Calculated properties

rhombohedral Ba2AuO2Br (R-3m, rhombohedral), (11-20)-oriented surface, film 8.6 angstroms in thickness by HSE → calculated band-gap energy 3.25 eV